SiTe3Tl3 (R-3, no. 148) / r2SCAN / density 6.92 g/cm³ / energy above competing phases 27 meV/atom / cohesive energy 2.84 eV/atom; vs observed: SiTe3Tl3 (triclinic, P-1): density 7.37 g/cm³ (X-ray density from lattice parameters)